First-principles data

Calculations on the reaction Zr(N(CH3)2)2* + H* → Zr(N(CH3)2)* + HN(CH3)2* on Si-terminated ZrSi2(021) (axes c < a < b) with harmonic transition-state theory on rev-vdW-DF2 (remark: this method missed its lab check on barriers; the saddle is only one stage's, and another may be higher; DFT didn't follow the whole path) yield a log10 of the forward rate constant in s⁻¹ (200 °C, per site at unit coverages) of 1.9, a log10 of the forward rate constant in s⁻¹ (300 °C, per site at unit coverages) of 3.9, a log10 of the forward rate constant in s⁻¹ (400 °C, per site at unit coverages) of 5.3 and a log10 of the backward rate constant in s⁻¹ (300 °C, per site at unit coverages) of 8.9.